Simulation summary

| Crystal | Theory | Remark | Decimal logarithm of the solubility in atoms per cubic centimetre |
|---|---|---|---|
| zinc-doped CuGaSe2 with a dopant concentration of 10^20.7 cm⁻³, grown at 650 °C with anion and copper shares of 1 and 0.75 respectively | VASP (PBEsol with hybrid band edges) | a lower limit | 21.50 |